We ran RPA+rSE@PBEsol//r2SCAN+rVV10 on HCl on am-SiO₂ with a surface OH concentration of 4.1×10¹⁴ cm⁻² (coverage 0.69 per nm², intact) (remark: not checked against measurements; one small patch, and a learned potential made the glass; the surface is metastable, as it has a lower form) and found that its ΔE_ads (negative means binding) is -0.42 eV.